Calculated properties

When LiCu2TaSe4 (space group P-42m) is calculated with HSE, the magnetic moment per atom is 0.0 μ_B/atom. When the Zr-Rh compound Zr5Rh2 (space group C2/c) is calculated with r²SCAN, the magnetic moment per atom is 0.0 μ_B/atom. When Sc2BiSe (space group P-6m2) is calculated with r²SCAN, the magnetic moment per atom is 0.0 μ_B/atom. When the niobium beryllium carbide Nb4BeC2 (space group P-3m1) is calculated with r²SCAN, the magnetic moment per atom is 0.0 μ_B/atom. When the Y-Mg-Ru compound Y3Mg2Ru (space group Cmmm) is calculated with optB86b-vdW, the magnetic moment per atom is 0.0 μ_B/atom. When the scandium aluminum oxide Sc5Al2O2 (space group Imma) is calculated with r²SCAN, the magnetic moment per atom is 0.0 μ_B/atom. When TaO (space group Pm-3m) is calculated with GGA-PBEsol, the magnetic moment per atom is 0.0 μ_B/atom. When the lanthanum gallium selenide LaGaSe2 (space group Pm) is calculated with r²SCAN+rVV10, the magnetic moment per atom is 0.0 μ_B/atom. We ran r²SCANh on Na3Ga3Te2O12 (space group Ia-3d) and found that its magnetic moment per atom is 0.0 μ_B/atom. When Sc3AsTe3 (space group Pm-3m) is calculated with r²SCAN+rVV10, the magnetic moment per atom is 0.0 μ_B/atom. We ran r²SCAN on Be2SnGeP4 (space group I-4) and found that its magnetic moment per atom is 0.0 μ_B/atom. When LuAlO3 (LuAP) (space group Pnma) is calculated with r²SCAN, the magnetic moment per atom is 0.0 μ_B/atom.